{"compound": "BaAgAu", "space_group": "P-6m2", "method": "r²SCAN", "interband part of Im ε(ω) at a photon energy of 3 eV": 3.1, "interband part of Im ε(ω) at a photon energy of 5 eV": 4.2}
{"compound": "HfV2O7", "space_group": "Pa-3, No. 205", "method": "r²SCAN+SOC", "spin splitting ΔEVB [meV]": 0.00, "valence-band spin-splitting coefficient α [eV Å]": 0.00, "ΔSO (conduction band) [eV]": 0.003, "CB spin splitting [meV]": 0.00, "spin-splitting coefficient αCB [eV Å]": 0.00}